First-principles data

* Sc2CuAuGa2 (Pmc21): TM (remark: doubtful: it includes the strain energy of another functional's geometry) alloy formation enthalpy from the Pnma parent compounds ScCuGa and ScAuGa 3.62 meV/atom